Computed values

Crystal	Space group	Case	Method	WF [eV]
(10-10) Hf2InC MAX phase surface	P63/mmc	11.5 Å film	GGA-PBE	3.64
(11-20) rhombohedral AgCrTe2 surface	R3m	4.1 Å film	GGA-PBE	4.81